Computed values

When the gas-phase ion-pair formation e⁻ + GeCl3(OMe) → GeCl3⁻ + OCH3⁺ (rearranged) + e⁻ is calculated with CCSD(T)//ωB97X-D3(BJ) (remark: not checked against measurements), the thermochemical threshold Eth(0 K) is 7.12 eV.